Simulation summary

Compound & Space group & Functional & Result \\
\hline
CaPd4Si3 & P4/mmm & r2SCAN & worst-axis ρ0λ 20.4 ×10⁻¹⁶ Ω m² \\
hexagonal ThAuSi & P-6m2, No. 187 & r2SCAN & worst-axis ρ0λ 18.5 ×10⁻¹⁶ Ω m² \\
orthorhombic EuPdGa3 & Cmcm, No. 63 & r2SCAN & worst-axis ρ0λ 24.8 ×10⁻¹⁶ Ω m² \\
rhombohedral CaHf4Se8 & R-3m, No. 166 & r2SCAN+rVV10 & worst-axis ρ0λ 130 ×10⁻¹⁶ Ω m² \\
orthorhombic SrAgAu10 & Pmmm, No. 47 & r2SCAN & worst-axis ρ0λ 21.5 ×10⁻¹⁶ Ω m² \\
orthorhombic Ba2AlSnSe5 & Cmc21, No. 36 & r2SCAN+rVV10 & worst-axis ρ0λ 69.9 ×10⁻¹⁶ Ω m² \\
tetragonal MgCoZn2 & I4/mmm, No. 139 & r2SCAN & worst-axis ρ0λ 25.4 ×10⁻¹⁶ Ω m²; transport spin polarization Pt 91 % \\
monoclinic La5Ru2 & C2/c, No. 15 & r2SCAN & worst-axis ρ0λ 34.4 ×10⁻¹⁶ Ω m² \\
hexagonal Mn2Sn & P63/mmc, No. 194 & r2SCAN & worst-axis ρ0λ 23.9 ×10⁻¹⁶ Ω m² \\
monoclinic Ni6Ir2Si & C2/m, No. 12 & r2SCAN & worst-axis ρ0λ 13.3 ×10⁻¹⁶ Ω m²; transport spin polarization Pt 42 % \\
Nb5Rh6Pd & Immm & r2SCAN & worst-axis ρ0λ 17.7 ×10⁻¹⁶ Ω m² \\
tetragonal BaAu2Sn4 & P42/mnm, No. 136 & r2SCAN & worst-axis ρ0λ 22.4 ×10⁻¹⁶ Ω m² \\
monoclinic Ag2AuSbTe4 & P2/m, No. 10 & r2SCAN+rVV10 & worst-axis ρ0λ 46.8 ×10⁻¹⁶ Ω m² \\
hexagonal Ca2Ni3Zn & P63/mmc, No. 194 & r2SCAN & worst-axis ρ0λ 19.4 ×10⁻¹⁶ Ω m² \\
tetragonal Hf2MnB2 & P4/mbm, No. 127 & r2SCAN & worst-axis ρ0λ 37.8 ×10⁻¹⁶ Ω m² \\
tetragonal AgGaAl & I4mm, No. 107 & r2SCAN & worst-axis ρ0λ 9.29 ×10⁻¹⁶ Ω m² \\
tetragonal MgAl8 & I4/mmm, No. 139 & r2SCAN & worst-axis ρ0λ 6.94 ×10⁻¹⁶ Ω m² \\
monoclinic InGa & C2/m, No. 12 & r2SCAN & worst-axis ρ0λ 9.22 ×10⁻¹⁶ Ω m² \\
Hf3IrGa3 & Cmcm & r2SCAN & worst-axis ρ0λ 30.2 ×10⁻¹⁶ Ω m² \\
tetragonal Zr2Pd2In & P4/mbm, No. 127 & r2SCAN & worst-axis ρ0λ 32.8 ×10⁻¹⁶ Ω m² \\
UAsSe & P4/nmm & r2SCAN & worst-axis ρ0λ 405 ×10⁻¹⁶ Ω m²; transport spin polarization Pt -83 % \\
tetragonal MnNi12Sb3 & P4/mmm, No. 123 & r2SCAN & worst-axis ρ0λ 28.4 ×10⁻¹⁶ Ω m²; transport spin polarization Pt 51 % \\
Ti13Ni2 & P-1 & r2SCAN & worst-axis ρ0λ 27.4 ×10⁻¹⁶ Ω m² \\
tetragonal Ti2PdCu3Al2 & P-4m2, No. 115 & r2SCAN & worst-axis ρ0λ 21.1 ×10⁻¹⁶ Ω m² \\
La4Ni2Au5 & P2/m & r2SCAN & worst-axis ρ0λ 22.1 ×10⁻¹⁶ Ω m² \\
monoclinic Sc2Ti4Ga3C3 & C2/c, No. 15 & r2SCAN & worst-axis ρ0λ 65.9 ×10⁻¹⁶ Ω m² \\
La2Ir5Ga2 & R-3m & r2SCAN & worst-axis ρ0λ 28.2 ×10⁻¹⁶ Ω m² \\
monoclinic La2Ag3Au2 & C2/m, No. 12 & r2SCAN & worst-axis ρ0λ 27.4 ×10⁻¹⁶ Ω m² \\
tetragonal LaRhCuP2 & I-4m2, No. 119 & r2SCAN & worst-axis ρ0λ 21.0 ×10⁻¹⁶ Ω m² \\
tetragonal Pd2CuAu & P4/mmm, No. 123 & r2SCAN & worst-axis ρ0λ 13.1 ×10⁻¹⁶ Ω m² \\
tetragonal TaNb2Ru & P4/mmm, No. 123 & r2SCAN & worst-axis ρ0λ 12.1 ×10⁻¹⁶ Ω m² \\
Zr6CuC4 & Cmcm & r2SCAN & worst-axis ρ0λ 46.4 ×10⁻¹⁶ Ω m² \\